{"formula": "CuSO4", "sg": "F-43m", "xc": "MACE-MPA-0 (machine-learned potential)", "formation energy per atom [eV/atom]": -1.13, "lab value": "CuSO4 (Pnma): formation enthalpy = -771.4 kJ/mol, or -1.333 eV/atom (298 K)"}
{"formula": "PbPtMg2", "sg": "P63/mmc", "xc": "DFT (PBEsol)", "formation energy per atom [eV/atom]": -0.39}
{"formula": "TaNbC2", "sg": "P-6m2", "xc": "WC", "remark": "doubtful: it includes the strain energy of another functional's geometry", "formation energy per atom [eV/atom]": -0.46}
{"formula": "BaMnSb2", "sg": "I4/mmm", "xc": "PET-OMat-S (machine-learned potential)", "formation energy per atom [eV/atom]": -0.46}
{"formula": "GaPbCu6", "sg": "Pmm2", "xc": "r2SCAN meta-GGA", "remark": "doubtful: it includes the strain energy of another functional's geometry", "formation energy per atom [eV/atom]": 0.06}
{"formula": "SnZr2Ba3O9", "sg": "P4/mmm", "xc": "DFT (PBE)", "formation energy per atom [eV/atom]": -2.93}
{"formula": "AlYScN3", "sg": "I4mm", "xc": "DFT (PBE)", "formation energy per atom [eV/atom]": -1.39}
{"formula": "Cu3Zn3OS5", "sg": "P3m1", "xc": "DFT-LDA", "remark": "doubtful: it includes the strain energy of another functional's geometry", "formation energy per atom [eV/atom]": -0.43}
{"formula": "PbGe9", "sg": "Imm2", "xc": "r2SCAN meta-GGA", "formation energy per atom [eV/atom]": 0.07}
{"formula": "Na3F2Cl", "sg": "C2/c", "xc": "PET-MAD-S 1.6 (machine-learned potential)", "formation energy per atom [eV/atom]": -2.60}
{"formula": "SnHfCd2O6", "sg": "C2/m", "xc": "DFT-LDA", "formation energy per atom [eV/atom]": -2.23}
{"formula": "Rb2Bi3", "sg": "Fmmm", "xc": "DFT (PBE)", "formation energy per atom [eV/atom]": -0.29}
{"formula": "Co3Ru", "sg": "P-6m2", "xc": "MACE-MPA-0 (machine-learned potential)", "formation energy per atom [eV/atom]": 0.12}
{"formula": "LaBi2AlO6", "sg": "R3", "xc": "DFT (PBEsol)", "remark": "doubtful: it includes the strain energy of another functional's geometry", "formation energy per atom [eV/atom]": -2.03}
{"formula": "Bi4Ni3Nd3", "sg": "I-43d", "xc": "DFT (PBE)", "formation energy per atom [eV/atom]": -0.59}
{"formula": "BaLaTi2O6", "sg": "Fm-3m", "xc": "DFT-LDA", "formation energy per atom [eV/atom]": -3.58}